Computed values

CuFe(PO4)2 (P1) by r2SCAN+U → net magnetization 0.25 μB/atom
H13 Mg4 Na1 Os2 (P63/mmc) by r2SCAN meta-GGA → distance between the nearest osmium and hydrogen atoms 1.68 Å, distance between the nearest magnesium and hydrogen atoms 2.04 Å, distance between the nearest sodium and hydrogen atoms 2.35 Å
Ag1 Br6 Na1 Sb1 (P312) by r2SCAN+rVV10 → distance between the nearest antimony and bromine atoms 2.71 Å, distance between the nearest silver and bromine atoms 2.82 Å, distance between the nearest sodium and bromine atoms 2.95 Å
Mn6CoNi (P4/mmm) by r2SCAN meta-GGA → density of states at the Fermi level 0.37 per eV per atom
Ge4 Ir6 Y1 (P-6m2), 193Ir Mössbauer spectroscopy by r2SCAN meta-GGA → ⟨δ⟩ relative to Ir metal -1.02 mm/s
Ba8In2Ge (C2/m) by r2SCAN meta-GGA → Ge quadrupolar coupling magnitude 22.1 MHz, Ge NQR frequency ν_NQR (highest line) 3.66 MHz
C2 Cr1 La2 (P42/mnm) by r2SCAN meta-GGA → N_5d(E_F) of La in states/(eV·La atom) 0.22, N_4f(E_F) of La in states/(eV·La atom) 0.054, N_3d(E_F) of Cr in states/(eV·Cr atom) 0.51, N_2p(E_F) of C in states/(eV·C atom) 0.074
C3 Cr4 P3 V2 (C2/c) by r2SCAN meta-GGA → V 3d PDOS per atom integrated over occupied states 3.9, DOS-weighted average of E − E_F over occupied V 3d states -3.11 eV, Cr 3d PDOS per atom integrated over occupied states 5.1, DOS-weighted average of E − E_F over occupied Cr 3d states -2.92 eV, C 2p PDOS per atom integrated over occupied states 3.3, DOS-weighted average of E − E_F over occupied C 2p states -4.60 eV
Al4 Ba1 Zn2 (Cmmm) by r2SCAN meta-GGA → formation enthalpy -0.18 eV atom⁻¹
Ag1 Cu1 Y1 (P21/c) by r2SCAN meta-GGA → volume-specific absorption cross-section σ_abs/V of a small sphere in H₂O (400–700 nm) 27 μm²/μm³, volume-specific absorption cross-section σ_abs/V of a small sphere in H₂O (700–1350 nm) 4.7 μm²/μm³
Fe1 Li3 O4 (P2/c) by r2SCAN+U → mean Fe spin magnetic moment including the spin polarization it induces 3 Bohr magnetons
C8H22I6N2 (P-1) by r2SCAN+rVV10 → V_zz at the N nucleus 0.85 ×10²¹ V/m², asymmetry parameter of the electric field gradient at N 0.16, N quadrupolar coupling magnitude 0.421 MHz, N NQR frequency ν_NQR (highest line) 0.333 MHz
NaMgMnCl6 (C2/c) by HSE06 hybrid DFT → theoretical E_gap 1.82 eV
Ho1 O6 Re1 Sr2 (Fm-3m) by r2SCAN meta-GGA → Re(ε) at 633 nm 3.5, imaginary part of the dielectric function at 633 nm 0.05
Al1 Ba1 Mg1 Sr1 (F-43m) by r2SCAN meta-GGA → Ba 5p PDOS per atom integrated over occupied states 6.0, DOS-weighted average of E − E_F over occupied Ba 5p states -13.76 eV, Al 3p PDOS per atom integrated over occupied states 3.3, DOS-weighted average of E − E_F over occupied Al 3p states -0.81 eV
C12H10CuN2O6 (Cc) by r2SCAN+rVV10 → V/N 9.2 Å^3/atom
Co2 Cu1 O4 (I41/amd) by r2SCAN+U shifted to the HSE06 gap → long-wavelength refractive index 2.46, optical dielectric constant 6.06, n at 589 nm 2.63, static electronic birefringence 0.039, birefringence Δn at 589 nm 0.052, lowest photon energy with direct absorption coefficient α_dir ≥ 1 μm⁻¹ 2.61 eV
SnTe2Se6 (C2/m) by r2SCAN+rVV10 → V_zz at the Sn nucleus -1.47 ×10²¹ V/m², asymmetry parameter of the electric field gradient at Sn 0.47, V_zz at the Te nucleus 2.35 ×10²¹ V/m², asymmetry parameter of the electric field gradient at Te 0.35
Ca2 Ga1 N1 Ru1 (P4/mmm) by r2SCAN meta-GGA → Ru 4d PDOS per atom integrated over occupied states 7.1, DOS-weighted average of E − E_F over occupied Ru 4d states -2.29 eV, Ga 4s PDOS per atom integrated over occupied states 1.6, DOS-weighted average of E − E_F over occupied Ga 4s states -6.18 eV, Ga 4p PDOS per atom integrated over occupied states 2.7, DOS-weighted average of E − E_F over occupied Ga 4p states -1.65 eV
N3 Sr2 U1 (Fddd) by r2SCAN shifted to the HSE06 gap → long-wavelength refractive index 2.45, optical dielectric constant 6.00, n at 589 nm 2.63, static electronic birefringence 0.055, birefringence Δn at 589 nm 0.041, lowest photon energy with direct absorption coefficient α_dir ≥ 1 μm⁻¹ 2.24 eV
Co2 Pd1 Sc4 (R-3m) by r2SCAN meta-GGA → highest spin moment in any atom-centred sphere 0.89 Bohr magnetons
Ni2 Sn1 Tb6 (Immm) by r2SCAN meta-GGA → Tb 5d PDOS per atom integrated over occupied states 2.1, DOS-weighted average of E − E_F over occupied Tb 5d states -1.66 eV, Ni 3d PDOS per atom integrated over occupied states 8.8, DOS-weighted average of E − E_F over occupied Ni 3d states -2.12 eV, Sn 5s PDOS per atom integrated over occupied states 1.4, DOS-weighted average of E − E_F over occupied Sn 5s states -7.76 eV
B2 Ba3 O6 (Pnnm) by r2SCAN meta-GGA → average QTAIM atomic volume of Ba 26.2 Å^3, average QTAIM atomic volume of B 1.7 Å^3, average QTAIM atomic volume of O 17.6 Å^3
Cu2 Pd5 V1 (Pbam) by r2SCAN meta-GGA → distance between the nearest vanadium and palladium atoms 2.57 Å, distance between the nearest palladium and copper atoms 2.64 Å